DFT results

Within MACE-MPA-0 (machine-learned potential), Be3Zn3TeSe5 in Cm is found to have a formation energy from the elements of -0.63 eV/atom.
Within SevenNet-0 (machine-learned potential), NbLaBa2O6 in #12 is found to have a formation energy from the elements of -3.02 eV/atom.